Compound	Symmetry	System	Theory	Result
Cd3SiO5	R3m	-	r²SCAN	V/N 13 Å³/atom
RuMg3I8	R-3m, No. 166	-	HSE06+D3	V/N 31 Å³/atom
zinc metagermanate ilmenite	-	-	r²SCAN	V/N 10 Å³/atom
GaInCuAgS4	I-4, No. 82	-	HSE06	theoretical minimum direct band gap 1.63 eV
AuHf (010) surface	Cmcm, No. 63	-	r²SCAN	E_vac − EF 4.7 eV
SnNi8P24	Pm-3, No. 200	-	r²SCAN	theoretical band-gap energy 0.0 eV
Zr10Hf5YO29F	P1, No. 1	Vac_Zr× center, Zr-rich regime	r²SCAN	formation energy 1.2 eV
ThCu2Te3	Cmcm, No. 63	-	r2SCAN+rVV10	incompressibility 74 GPa
VAuO4	C2/c, No. 15	-	r2SCAN+U	crystal density 5.61 g/cc; energy relative to the most stable decomposition products 30 meV/atom
ferric molybdate	Pbcn, No. 60	-	r2SCAN+U	theoretical electronic band gap Eg with SOC included 2.94 eV
Al2Cd15Mg2Si6O32	P-1, No. 2	Vac_Cd× center, Cd-rich regime	r²SCAN	formation energy 3.2 eV
SnPbGa3Ti10C6	P3m1, No. 156	-	PBEsol	crystal density 6.30 g/cc; energy relative to the most stable decomposition products 43 meV/atom; N(EF) 0.28 per eV per atom
Ni3Mg7O10	Fdd2, No. 43	ion: O, by: vacancy, directions: 1	a learned potential (on structures that it relaxed and DFT didn't)	Em(V_O) along the lowest-barrier path (MLIP) 0.61 eV
TaSc3N4 (201) surface	Cmmm, No. 65	-	r²SCAN	ΔE_ads of undissociated NH3 at the r²SCAN level -0.71 eV
Ti3Na2Te2	I4/mmm, No. 139	-	r2SCAN+rVV10	ΔHf -0.5 eV/atom
CrSi2O7	C2, No. 5	-	r²SCAN	incompressibility 23 GPa